Task: estimate the r2SCAN result for asymmetric coincidence boundary in fcc Rh (Σ27, 35.4°, (1 $\bar{4}$ 1)∥($\bar{1}$1 $\bar{4}$ 5)) with an O interstitial (site at rank 2 of 146 in descending stability according to a machine-learned interatomic potential, solute atoms per area 1.09 nm⁻²) (remark: not checked against measurements).
Answer: E$_{seg}$ relative to the most stable site in bulk Rh (negative if bound) -2.22 eV